Calculated properties

| Formula | Case | Theory | Remark | Result |
|---|---|---|---|---|
| aqueous cleavage of the Si-N bond of Si(OH)3-NHSiH3 (a cluster model of silicon nitride) by H2O2 (keeping its O-O bond) | 3 further explicit waters, etchant at 1 mol/L, associative path | r2SCAN-D4/SMD//B3LYP-D4 | this method missed its lab check; ωB97M-V's Si-N barriers are far below those from measured etch rates | Gibbs free energy barrier at 25 °C (largest rise from the reactants or any preceding minimum) 73.3 kJ/mol; log10 of the Eyring rate constant per bond (s⁻¹) at 25 °C and 1 M etchant -0.1 |
| CH3F adsorbed on Cu(111) | - | optB88-vdW//rev-vdW-DF2 | the same calculation in rev-vdW-DF2 missed its lab check | ΔE$_{ads}$ (negative for stable adsorption) -0.23 eV; formation energy (gas-phase references: CH$_4$, HF, H$_2$) 0.84 eV |